{"compound": "CrCoB", "space_group": "Pnma", "system": "(210) slab", "method": "DFT (r2SCAN)", "work function [eV]": 4.8}